When the gas-phase dissociation PtCp2 → PtCp + Cp is calculated with PBE0-D3(BJ)//ωB97X-D3(BJ) (remark: not checked against measurements), the 0 K bond dissociation energy is 3.37 eV.
When sulfur in an interstitial position in TaN (tantalum(III) nitride) (P-6m2) (energetically most favorable site, S dislodges N and takes its place, 6 Ta and 4 N around S, host N moved off regular sites) is calculated with r²SCAN, the net Bader charge of sulfur is -1.17 e and the V_Bader(S) is 13.4 Å³.
When an ordinary C–C bond in the vicinity of the interface of SiO2 with the polar surfaces of 4H-SiC (model 4) (1.1 Å into the 4H-SiC from interface 1, the Si face, (0001), of 4H-SiC against SiO2, total charge 0, reaction: C-C + H2S → C-SH + H-C) is calculated with RPBE (remark: one path at one site in one model; an end point may not be fully relaxed; more than one step, with one saddle converged; the path dips below its end; not checked against measurements), the activation energy of the reverse reaction is 1.38 eV.
We ran r²SCAN on a Zn atom (bonded to 5 O; 3.91 Å from the defect) at an O vacancy holding one H (charge -1; as H on metal; the missing O was bonded to 2 Ga and 2 Zn; nearest metals Ga at 1.7 Å, Zn at 2.1 Å, Ga at 2.3 Å, Zn at 2.4 Å and Zn at 2.8 Å) in amorphous gallium-zinc oxide (1:1 Ga:Zn) (remark: not checked against measurements; a learned potential made the glass; it may ionize in a larger cell; metals trap two of the electrons; without the cell's charged background, about 0.2 eV higher per unit of positive charge; with the core hole its sign may differ) and found that its Zn 1s XPS binding energy shift (initial-state approximation) referenced to the mean of all Zn sites in the defect-free film is 0.16 eV and its ΔE_B(Zn 1s, initial state) with respect to the same site in the defect-free cell is 0.03 eV.